Compound & Symmetry & System & Functional & Result \\
\hline
monoclinic bismuth gallium oxide BiGaO3 & No. 8 & - & r²SCAN & distance to the next valence band 1.16 eV \\
triclinic C8H14CaN4O8S2 & No. 2 & - & HSE06 & theoretical band gap 4.12 eV \\
orthorhombic Ti3Pd2In3 intermetallic & No. 71 & - & r²SCAN & mean Bader basin volume (Ti) 12.9 Å³; mean Bader basin volume (Pd) 19.4 Å³; mean Bader basin volume (In) 22.0 Å³ \\
orthorhombic manganese copper germanide Mn2CuGe2 & No. 51 & - & r²SCAN & shear modulus 61.4 GPa; Young's modulus 152 GPa; Poisson ratio 0.24; density 7.31 g/cm³; hydrostatic bulk modulus 96.3 GPa; universal anisotropy index 0.31 \\
monoclinic Cu3In2(PO4)4 & No. 14 & - & r²SCAN & bulk over shear modulus 1.94; longitudinal sound speed 6.00 km/s; transverse sound speed 3.31 km/s; mean sound speed 3.69 km/s; Debye temperature 482 K; minimum lattice thermal conductivity 1.4 W/(m K) \\
hexagonal La8RuIn3 intermetallic & No. 186 & - & r²SCAN & quadrupole coupling size (In) 58.7 MHz; highest NQR line (In) 9.55 MHz \\
tetragonal Sr2Rh4SnBi3 intermetallic & No. 115 & 119Sn Mössbauer resonance & r²SCAN & isomer shift against CaSnO3 or SnO2 (Sn) 1.79 mm/s; quadrupole splitting (Sn) 1.02 mm/s; field gradient Vzz (Sn) -12.3 ×10²¹ V/m²; field gradient's asymmetry (Sn) 0.00 \\
tetragonal palladium platinum germanide Pd4Pt5Ge4 & No. 87 & - & r²SCAN & interband ε2 (0.5 eV) 77; interband ε2 (0.75 eV) 52; interband ε2 (1 eV) 38; interband ε2 (1.25 eV) 33; interband ε2 (1.5 eV) 24; interband ε2 (2 eV) 16 \\
trigonal bismuth nickel plutonium oxide BiNiPuO6 & No. 163 & - & r²SCAN+U & electron mass (in the ab plane) 4.4 m_e; electron mass (along c) 2.0 m_e \\
orthorhombic LiBaTl4 intermetallic & No. 63 & - & r²SCAN & field gradient Vzz (Li) -0.01 ×10²¹ V/m²; field gradient Vzz (Ba) -1.35 ×10²¹ V/m²; field gradient's asymmetry (Ba) 0.44; quadrupole coupling size (Ba) 7.69 MHz; highest NQR line (Ba) 3.97 MHz \\
RbKCrO4 & P21/m & - & r²SCAN & electron density of states mass 13 m_e; effective density of conduction states at 300 K 1.2e+21 per cm³; distance to the next conduction band 0.00 eV; hole mass 5.4 m_e; hole density of states mass 7.6 m_e; effective density of valence states at 300 K 5.2e+20 per cm³ \\
monoclinic Mn2ZrF8·6H2O & No. 15 & - & r²SCAN+U+rVV10 shifted to the HSE06 gap & refractive index at long wavelengths 1.50; electronic permittivity 2.26; refractive index at 589 nm 1.51; birefringence at long wavelengths 0.014; birefringence at 589 nm 0.014; Abbe number 80 \\